{"compound": "lithium silver indium sulfide (LiAgIn₂S₄)", "space_group": "I4̄", "method": "r²SCAN shifted to the HSE06 gap", "long-wavelength refractive index": 2.29, "optical permittivity ε_opt": 5.27, "RI at 589 nm": 2.47, "long-wavelength Δn": 0.010, "birefringence at a wavelength of 589 nm": 0.011, "photon energy hν at the 1 per micron onset of direct absorption [eV]": 2.39}
{"compound": "barium scandium plutonium oxide (Ba₂ScPuO₆)", "space_group": "P1̄", "method": "r2SCAN", "ΔE to next VB (same spin) [eV]": 0.09}
{"compound": "Co-Pd-Al compound Co₄PdAl₅", "space_group": "P4/mmm", "method": "r2SCAN", "bulk modulus [GPa]": 176}
{"compound": "thallium scandium chromium oxide (TlScCr₂O₈)", "space_group": "P3̄m1", "method": "r2SCAN", "volume [Å3/atom]": 17}
{"compound": "strontium iridium boride (SrIrB)", "space_group": "Cmce", "method": "r2SCAN", "volume [Å3/atom]": 20}
{"compound": "calcium palladium fluoride (CaPdF₆)", "space_group": "R3̄", "method": "r2SCAN", "electron density-of-states effective mass [mₑ]": 16, "effective density of states in the conduction band at 300 K [cm⁻³]": 1.5e+21, "ΔE to next CB [eV]": 0.00, "hole effective mass [mₑ]": 7.0, "density of states effective mass of holes [mₑ]": 22, "effective DOS N_v (T = 300 K) [cm⁻³]": 2.6e+21}
{"compound": "La3MnIn3Ge2", "space_group": "P-62m", "method": "r2SCAN", "bulk modulus [GPa]": 66}
{"compound": "trisodium niobate (Na₃NbO₄)", "space_group": "P2/c", "method": "HSE06", "calculated smallest direct gap [eV]": 5.62, "calculated band-gap energy (incl. SOC) [eV]": 5.56}
{"compound": "Mg-Ni compound MgNi₅", "space_group": "Cmmm", "method": "r2SCAN", "remark": "metallic, and in good metals electrons carry most of the heat", "bulk/shear modulus ratio": 1.99, "longitudinal speed of sound [km s⁻¹]": 5.94, "v_t [km s⁻¹]": 3.26, "average elastic wave velocity v_m [km s⁻¹]": 3.63, "Debye temperature T_D [K]": 481, "κ_ph,min [W/m-K]": 1.4}
{"compound": "cesium niobium selenide (CsNbSe₃)", "space_group": "Cmc2₁", "method": "r²SCAN+rVV10 shifted to the HSE06 gap", "long-wavelength refractive index": 3.00, "optical permittivity ε_opt": 8.98, "RI at 589 nm": 3.44, "long-wavelength Δn": 0.959, "birefringence at a wavelength of 589 nm": 1.130, "photon energy hν at the 1 per micron onset of direct absorption [eV]": 1.36}
{"compound": "Mg-Rh-Ag compound Mg₄RhAg", "space_group": "P4/mmm", "method": "r2SCAN", "formation enthalpy [eV/atom]": -0.3}
{"compound": "Li-Pr-Bi compound Li₃PrBi₂", "space_group": "P3̄m1", "method": "r2SCAN", "Pr 5d PDOS at E_F (states/eV/Pr atom)": 0.10, "Bi 6s PDOS at E_F (states/eV/Bi atom)": 0.00, "Bi 6p PDOS at E_F (states/eV/Bi atom)": 0.020}